Compound  Symmetry  Functional  Formation energy [eV per atom]
Cu3Co3O8 (copper cobalt oxide)  No. 20  r2SCAN  -1.02
TaMn6Ir6 intermetallic  No. 65  r2SCAN  -0.48
HfCs2Se2S  No. 63  r2SCAN  -1.65
RuOCl2F  No. 136  r2SCAN  -1.07
Li3TlI4  I-42m  HSEsol  -1.14
RbBeSiF7  P3m1  r2SCAN0  -3.45
Pd2Tl intermetallic  No. 62  r2SCAN  -0.24
SrSiO2Se  No. 8  r2SCAN+rVV10  -2.59
Lu3GaO6 (lutetium gallium oxide)  No. 14  PBE  -3.00
EuKGeS4  No. 4  r2SCAN+rVV10  -1.31
InAlTe3 (indium aluminum telluride)  No. 8  r2SCAN  -0.49
LaOs2 intermetallic  No. 194  r2SCAN  -0.06